Computed values

## TMI on a clean Ru(10$\bar{1}$0) surface, coverage 1.09 per nm², reacted: split into InCH3 (on Ru) and 2 × CH3 (on Ru), 2 In-C bonds opened
r²SCAN+rVV10 results
shortest In(adsorbate)-Ru(surface) bond length: 2.77 Å
shortest C(adsorbate)-Ru(surface) bond length: 2.12 Å
shortest H(adsorbate)-Ru(surface) bond length: 1.98 Å